DFT results

When NaAlH3 [Imm2, No. 44] is calculated with r2SCAN, the electron DOS mass mde is 1.3 m_0, the 300 K effective density of conduction-band states NC is 3.6e+19 per cm³, the E_CB2 − E_CB1 is 0.76 eV, the mh* is 0.98 m_0, the hole density-of-states effective mass is 4.0 m_0 and the effective density of states in the valence band at room temperature is 2e+20 per cm³.
When PrMoO4 [C2/c, No. 15] is calculated with r2SCAN+U, the electron DOS mass mde is 1.2 m_0, the 300 K effective density of conduction-band states NC is 3.1e+19 per cm³, the gap to the next-higher conduction band in the same spin channel is 0.76 eV, the mh* is 14 m_0, the hole density-of-states effective mass is 13 m_0 and the effective density of states in the valence band at room temperature is 1.2e+21 per cm³.
When KPuBr6 [R-3, No. 148] is calculated with r2SCAN+rVV10, the electron DOS mass mde is 26 m_0, the 300 K effective density of conduction-band states NC is 3.4e+21 per cm³, the gap to the next-higher conduction band in the same spin channel is 0.07 eV, the mh* is 9.2 m_0, the hole density-of-states effective mass is 9.5 m_0 and the effective density of states in the valence band at room temperature is 7.3e+20 per cm³.
When RbTlBe2F8 [C2/m, No. 12] is calculated with r2SCAN, the electron DOS mass mde is 1.6 m_0, the 300 K effective density of conduction-band states NC is 5.3e+19 per cm³, the E_CB2 − E_CB1 is 4.49 eV, the mh* is 14 m_0, the hole density-of-states effective mass is 19 m_0 and the effective density of states in the valence band at room temperature is 2.1e+21 per cm³.
We ran r2SCAN+rVV10 on Bi2TeSe2 [R3m, No. 160] and found that its electron DOS mass mde is 0.19 m_0, its 300 K effective density of conduction-band states NC is 2.1e+18 per cm³, its E_CB2 − E_CB1 is 0.83 eV, its mh* is 0.37 m_0, its hole density-of-states effective mass is 0.37 m_0 and its effective density of states in the valence band at room temperature is 5.7e+18 per cm³.
When C13H13F3N2O4S [P-1, No. 2] is calculated with r2SCAN+rVV10, the electron DOS mass mde is 6.9 m_0, the 300 K effective density of conduction-band states NC is 4.5e+20 per cm³, the E_CB2 − E_CB1 is 0.07 eV, the mh* is 11 m_0, the hole density-of-states effective mass is 6.1 m_0 and the effective density of states in the valence band at room temperature is 3.8e+20 per cm³.
When Mg3Sc2UN6 [C2/m, No. 12] is calculated with r2SCAN, the electron DOS mass mde is 4.3 m_0, the 300 K effective density of conduction-band states NC is 2.3e+20 per cm³, the E_CB2 − E_CB1 is 0.61 eV, the mh* is 1.9 m_0, the hole density-of-states effective mass is 3.6 m_0 and the effective density of states in the valence band at room temperature is 1.7e+20 per cm³.
We ran r2SCAN+rVV10 on C14H16CoN6O4S2 [P-1, No. 2] and found that its electron DOS mass mde is 13 m_0, its 300 K effective density of conduction-band states NC is 1.2e+21 per cm³, its gap to the next-higher conduction band in the same spin channel is 0.49 eV, its energy separation to the opposite-spin conduction band minimum is 0.51 eV, its hole density-of-states effective mass is 12 m_0 and its effective density of states in the valence band at room temperature is 1e+21 per cm³.